First-principles data

* TiSn2Se6 [R-3]: DFT (LDA) electronic density of states near the Fermi level (within about 0.2 eV) 0.493 states/eV per atom
* LaLuO3 (lanthanum lutetium oxide) [Pnma, No. 62]: DFT (r2SCAN) heat of formation -3.8 eV atom⁻¹
* Ag2HgSnS4 [I-42m], -1% uniaxial strain along [001]: MACE-MPA-0 (machine-learned potential) mean atomic volume 25 Å^3/atom
* Ba2Cd2P2O [I4/mmm, No. 139]: hybrid DFT (HSE06) theoretical energy gap 0.3 eV
* Cu2Zn3O5 (copper zinc oxide) [R3m, No. 160], with the lattice vectors of Cd2Zn3O5: HSEsol theoretical energy gap 0.0 eV
* Ga3AlP2Bi2 [R3m]: r2SCAN+SOC heat of formation -0.1 eV atom⁻¹
* FeSi-type RuSi [P2_13, No. 198], biaxially strained by -3% in the (111) plane: DFT (r2SCAN) mean atomic volume 13 Å^3/atom
* Ge13C [I-4m2, No. 119], biaxially strained by -1% in the (001) plane: DFT (r2SCAN) electronic density of states near the Fermi level (within about 0.4 eV) 0.071 states/eV per atom, total energy per atom referenced to zero strain 2.056 meV/atom, half-trace of the in-plane stress tensor (compression negative) -1.576 GPa